Y5Sc2S8 in Immm, orthorhombic by DFT-r2SCAN -> bulk modulus 88 GPa
Hg2Mo3I8 in P-1, triclinic by r2SCAN+rVV10 -> bulk modulus 11 GPa
Rb3Y18Sn4Se17 in C2/m, monoclinic by DFT-PBEsol -> bulk modulus 60 GPa
LiSr2(SO4)2(OH) in P1, triclinic by DFT-PBEsol -> bulk modulus 43 GPa